{"compound": "CeCu2Zn3", "space_group": "P6/mmm, No. 191", "method": "r²SCAN+U", "E(trivalent) − E(divalent) [eV per ion]": -3.13, "volume reduction of the trivalent state relative to the divalent state [%]": 4.5}